Within rev-vdW-DF2, the band of the O-H stretch of hydrogen-bonded OH bonded to Si (the lower in wavenumber of 2 such; one mode per cell) at the reacting site after the step O-H* + Hf(MeCp)2Me(OMe) → O-Hf(MeCp)2(OMe)* + CH4 on (101) surface of α-cristobalite SiO2 with 4.9 Q³ silanols/nm² (cell area 1.6 nm²) (remark: the product may have lower forms) is found to have an avg. bond length (stretching bonds) of 0.990 angstrom.
The band of the symmetric Si-H stretch of SiH2 bonded to C and Ge (one mode per cell) at the reacting site after the step SiH3CH3(g) → SiH2CH3* + H* (at neighbouring atoms of two dimers in one row (bare Si and bare Ge)) on clean Si(001)-2×1 (2.4 nm² cell) was studied in DFT-PBEsol (remark: the product may have lower forms), where its avg. bond length (stretching bonds) equals 1.499 angstrom.